DFT results

At the r2SCAN meta-GGA level, a Si dangling bond (backed by three C) with P in place of the Si near the interface of nitrided SiO2 on the polar faces of 4H-SiC (0.7 Å into the 4H-SiC from interface 1, the Si face, (0001), of 4H-SiC against nitrided SiO2) (remark: one site in one model; not checked against measurements) shows a passivation reaction energy (negative if exothermic) exchanging atoms with black P and Si (Fermi level at mid-gap of 4H-SiC) of -0.17 eV.